## oxidation of the Ge–Ge bond in the germanium cluster model GeH(GeH3)F–GeH3 by HO2⁻ in aqueous solution, explicit solvation by 3 extra waters, 1 molar etchant, oxidation in more than one elementary step
LC-ωPBE-D3(BJ)/SMD//B3LYP-D4 results
remark: this method missed its lab check; no saddle was found, so a constrained structure stands in for it; in ωB97M-V/SMD it lies below a neighboring minimum, so is no barrier from that side
free energy of the Ge–O bond-forming transition state TS1 relative to the isolated reactants at 25 °C: 16.4 kJ mol⁻¹

## Si–H bond-breaking reaction of silicon with HF in aqueous media (cluster model: Si(SiH3)2(OH)–H), 3 additional explicit H₂O, etchant at 1 mol L⁻¹, associative reaction path
ωB97M-V/C-PCM//B3LYP-D4 results
remark: this method missed its lab check; in ωB97M-V/SMD it lies below a neighboring minimum, so is no barrier from that side
ΔG‡(TS1) relative to separated reactants (Si–F formation + 2 H transfers, 25 °C): 66.1 kJ mol⁻¹

## aqueous cleavage of the Sn-O bond of Sn(OH)3-OIn(OH)2(H2O) (a cluster model of an oxide of In, Ga, Zn or Sn, such as IGZO or ITO) by oxalic acid, 3 extra explicit H2O, [etchant] = 1 M, incoming ligand coordinates to the metal first
LC-ωPBE-D3(BJ)/SMD//B3LYP-D4 results
remark: this method missed its lab check; the vibrations don't confirm a saddle; includes the metal's uptake of water; the metal may hold too few waters; forms with a further bridge, which can be much lower, were left out
free energy of the Sn–O bond-forming transition state TS1 relative to the isolated reactants at 25 °C: -13.9 kJ mol⁻¹

## the aqueous cleavage of the Ge-O bond of GeF3-OSiH3 (a cluster model of SiGe's oxide) by H3PO4, 3 further explicit waters, etchant at 1 mol/L, associative path
ωB97M-V/SMD//B3LYP-D4 results
remark: this method missed its lab check; no saddle was found, so a constrained structure stands in for it
Gibbs free energy of the first transition state (Ge-O bond formation and H transfer) relative to the separated reactants at 25 °C: 33.0 kJ mol⁻¹

## the aqueous cleavage of the Si-O bond of SiF3-OSiF3 (a cluster model of SiO2) by HF with H3O⁺, 3 further explicit waters, etchant at 1 mol/L, its parts already together, associative path
LC-ωPBE-D3(BJ)/SMD//B3LYP-D4 results
remark: this method missed its lab check; in ωB97M-V/SMD it lies below a neighboring minimum, so is no barrier from that side
Gibbs free energy of the first transition state (Si-F bond formation and H transfer) relative to the separated reactants at 25 °C: 34.9 kJ mol⁻¹
fourth transition-state free energy with respect to infinitely separated reactants (silicon–oxygen bond cleavage, 25 °C): 32.0 kJ mol⁻¹

## aqueous oxidation of the Si-Si bond of Si(SiH3)F2-SiH3 (a cluster model of silicon) by H2O2 with H3O⁺, 3 extra waters included explicitly, relative to the preassociated etchant at 1 M, multistep oxidation path
ωB97M-V/SMD//B3LYP-D4 results
remark: this method missed its lab check; in ωB97M-V/SMD it lies below a neighboring minimum, so is no barrier from that side
Gibbs free energy of the first transition state (Si-O bond formation and H transfer) relative to the separated reactants at 25 °C: 47.3 kJ mol⁻¹

## the aqueous cleavage of the Ge-Ge bond of Ge(SiH3)2(OH)-GeH3 (a cluster model of SiGe) by water, 3 further explicit waters, in pure water, associative path
ωB97M-V/C-PCM//B3LYP-D4 results
remark: this method missed its lab check; in ωB97M-V/SMD it lies below a neighboring minimum, so is no barrier from that side
Gibbs free energy of the first transition state (Ge-O bond formation and H transfer) relative to the separated reactants at 25 °C: 136.4 kJ mol⁻¹
ΔG(separated reactants → H-transfer TS3) at 25 °C: 138.5 kJ mol⁻¹
TS4 Gibbs energy ΔG referenced to the separate reactants at 25 °C (transfer of hydrogen): 132.6 kJ mol⁻¹

## aqueous cleavage of the Si-N bond of SiH-NH at a corner of the cage Si4(NH)6, whose other corners bear H (a cluster model of silicon nitride) by acid hydrolysis with H3O⁺, 3 additional explicit H₂O, etchant at 1 mol L⁻¹, associative reaction path
r2SCAN-D4/SMD//B3LYP-D4 results
remark: this method missed its lab check; no saddle was found, so a constrained structure stands in for it
free energy of the Si–O bond-forming transition state TS1 relative to the isolated reactants at 25 °C: 0.3 kJ mol⁻¹

## breaking of the Si–H bond in Si(OH)F2-H by aqueous HF2⁻, 3 additional explicit H₂O, etchant at 1 mol L⁻¹, associative reaction path
ωB97M-V/SMD//B3LYP-D4 results
remark: this method missed its lab check; in ωB97M-V/SMD it lies below a neighboring minimum, so is no barrier from that side
free energy of the Si–F bond-forming transition state TS1 relative to the isolated reactants at 25 °C: 16.1 kJ mol⁻¹

## Si–O bond cleavage in SiH2(OSiH3)–OSiH3 (HSQ cluster model) by H2O in aqueous solution, 3 additional explicit water molecules, pure water, associative mechanism
DLPNO-CCSD(T)/CBS//B3LYP-D4 plus ωB97M-V/SMD solvation results
remark: this method missed its lab check; in ωB97M-V/SMD it lies below a neighboring minimum, so is no barrier from that side; the vibrations don't confirm a saddle
free energy of the Si–O bond-forming transition state TS1 relative to the isolated reactants at 25 °C: 44.4 kJ mol⁻¹

## Si–F bond cleavage in SiF3-F by NH3 in aqueous solution, 3 additional explicit H₂O, etchant at 1 mol L⁻¹, associative reaction path
PBE0-D3(BJ)/SMD//B3LYP-D4 results
remark: this method missed its lab check; no saddle was found, so a constrained structure stands in for it; in ωB97M-V/SMD it lies below a neighboring minimum, so is no barrier from that side
ΔG‡(TS1) relative to separated reactants (Si–O formation + 2 H transfers, 25 °C): 32.5 kJ mol⁻¹

## the aqueous cleavage of the Si-O bond of SiH-O at a corner of the cage Si4O6, whose other corners bear H (a cluster model of hydrogen silsesquioxane) by HF2⁻, 3 further explicit waters, etchant at 1 mol/L, associative path
r2SCAN-D4/SMD//B3LYP-D4 results
remark: this method missed its lab check; no saddle was found, so a constrained structure stands in for it
free energy of the Si–F bond-forming transition state TS1 relative to the isolated reactants at 25 °C: 29.8 kJ mol⁻¹

## wet-etch step in which aqueous H3O⁺ breaks the Si-F bond of SiH(SiH3)2-F (a model cluster for silicon previously etched with a halogen) by acid hydrolysis, 3 additional explicit H₂O, etchant at 1 mol L⁻¹, associative reaction path
ωB97M-V/C-PCM//B3LYP-D4 results
remark: this method missed its lab check; no saddle was found, so a constrained structure stands in for it; probably too high, as the hydronium must stay beside the bond
free energy of the Si–O bond-forming transition state TS1 relative to the isolated reactants at 25 °C: 88.9 kJ mol⁻¹

## aqueous Si-Si cleavage reaction between H3PO4 and the Si(OH)3-SiH3 cluster model of silicon, 3 additional explicit H₂O, etchant at 1 mol L⁻¹, associative reaction path
LC-ωPBE-D3(BJ)/SMD//B3LYP-D4 results
remark: this method missed its lab check; in ωB97M-V/SMD it lies below a neighboring minimum, so is no barrier from that side; the vibrations don't confirm a saddle
free energy of the Si–O bond-forming transition state TS1 relative to the isolated reactants at 25 °C: 54.9 kJ mol⁻¹

## aqueous cleavage of the Si-O bond of Si-OH at a corner of the cube Si8O12, whose other corners bear H (a cluster model of SiO2) by HF2⁻, 3 additional explicit H₂O, etchant at 1 mol L⁻¹, associative reaction path
LC-ωPBE-D3(BJ)/SMD//B3LYP-D4 results
remark: this method missed its lab check; in ωB97M-V/SMD it lies below a neighboring minimum, so is no barrier from that side
Gibbs free energy of the first transition state (Si-F bond formation and H transfer) relative to the separated reactants at 25 °C: 13.1 kJ mol⁻¹

## aqueous-phase Si–F bond breaking induced by the OH⁻ ion in SiH(SiH3)2–F (model cluster for halogen-etched silicon), 3 additional explicit H₂O, etchant at 1 mol L⁻¹, associative reaction path
DLPNO-CCSD(T)/CBS//B3LYP-D4 plus ωB97M-V/SMD solvation results
remark: this method missed its lab check; in ωB97M-V/SMD it lies below a neighboring minimum, so is no barrier from that side
ΔG‡(TS1) relative to separated reactants (Si–O formation + 2 H transfers, 25 °C): 40.6 kJ mol⁻¹